Simulation summary

| compound | system | functional | remark | result |
|---|---|---|---|---|
| CH<sub>3</sub>CH<sub>2</sub>OH(ads) → CH<sub>3</sub>CH<sub>2</sub>O(ads) + H(ads) on Ir(111) at a Cl precoverage of 7.8 nm⁻² | 1.03 nm² cell | RPBE//rev-vdW-DF2 | the layer rearranges into a higher form than its reference, and a lower one may exist; the search may have missed a lower arrangement of the layer; the reactant is unbound in this method, so this means little | barrier height from the adsorbed reactant to the transition state 1.45 eV |
| CH<sub>3</sub>CH<sub>2</sub>OH* → CH<sub>3</sub>CHOH* + H* on Mo(110) precovered with 4.5 N(CH<sub>3</sub>)<sub>2</sub>/nm² | 1.12 nm² cell | rev-vdW-DF2 | this method missed its lab check on clean surfaces' barriers; the layer rearranges into a higher form than its reference, and a lower one may exist | barrier height from the adsorbed reactant to the transition state 0.78 eV; reverse activation barrier from the separately adsorbed products 1.00 eV; transition-state energy relative to the gas-phase reactant 0.46 eV |